DFT results

When GdDyCu2O4 (space group No. 164) is calculated with r²SCAN, the hole mass (in the ab plane) is 3.3 m_e and the hole mass (along c) is 13 m_e.

When NaCaVO4 (space group Cmcm) is calculated with r²SCAN, the hole mass (along a) is 1.1 m_e, the hole mass (along b) is 6.1 m_e and the hole mass (along c) is 14 m_e.

We ran r²SCAN on Rb3SiF7 (space group No. 127) and found that its hole mass (in the ab plane) is 3.5 m_e and its hole mass (along c) is 14 m_e.

We ran r2SCAN+rVV10 on C16H22N8O (space group No. 5) and found that its hole mass (along b) is 6.0 m_e, its hole mass (at 5° from a) is 7.2 m_e and its hole mass (at 5° from the normal to the ab plane) is 36 m_e.